Calculated properties

Within r²SCAN+U, VP2O7 (P21/c) is found to have an electron mass (at 3° from a) of 14 m_e.
Within r²SCAN+rVV10, Li<sub>2</sub>CaBr<sub>4</sub> (C2/m) is found to have an electron mass (along b) of 0.48 m_e, an electron mass (at 14° from a) of 0.87 m_e and an electron mass (at 14° from the normal to the ab plane) of 2.1 m_e.